Computed values

compound	symmetry	system	functional	result
Cu$_{4}$Si	I4/m, no. 87	+1% strain along the [110] axis, no transverse cell relaxation	HSE12	theoretical band gap E$_{g}$ 0.00 eV
FeRuN$_{4}$	P2$_{1}$2$_{1}$2, no. 18	-	r²SCAN	average volume per atom 8.3 Å^3/atom